compound  system  functional  remark  result
3C-SiC  substitutional O on the C site paired with substitutional O on the C site, lowest formation energy configuration for each q  HSE06  the pair may not be bound; not checked against measurements  (+2/+4) CTL above the VBM 0.70 eV; dε(+4/+2)/dP, referenced to the VBM 6 meV/GPa; ∂(E_CBM − ε(+4/+2))/∂P -8 meV/GPa
monoclinic HfO2  Ni at an interstitial site  r²SCAN with HSE06 band edges  a lower state may be missing; less sure for a partly filled d or f shell; the host's gap may be too narrow  (+2/+3) CTL above the VBM 0.68 eV; (+2/+3) CTL below the CBM 5.00 eV; (+1/+2) CTL above the VBM 2.71 eV; (+1/+2) CTL below the CBM 2.98 eV; (0/+1) CTL above the VBM 3.97 eV; (0/+1) CTL below the CBM 1.71 eV